Crystal & Symmetry & Functional & Bader partial charge averaged over Li sites [e] & Bader partial charge averaged over Co sites [e] & Bader partial charge averaged over Ge sites [e] & Bader partial charge averaged over O sites [e] \\
\hline
LiCoGeO₄ & Imma & r2SCAN+U & 0.90 & 1.50 & 2.49 & -1.22 \\